CHGNet 0.3.0+D3(BJ) (machine-learned potential) gives a two-dimensional crystal of alpha-ZrNCl (2 layers) a cleaving energy of 0.2 J/m2. PET-OMat-S (machine-learned potential) predicts that a neutral Si antisite on the W site (Si_W) in WTi2Si2C5 [R3m] (40-atom cell, from the pure elements) has a formation energy E_f of -0.5 eV. LDA predicts that a neutral Te vacancy in Ag2ZnSiTe4 [I-42m] (32-atom cell) has a calculated energy separation between the highest filled and lowest empty states of 0.037 eV. HSE06 gives the (11-20) surface of HfZrCu6 [R-3] (11.1 Å film) (remark: doubtful: it includes the strain energy of another functional's geometry) a γ_surf of 1.7 J/m2.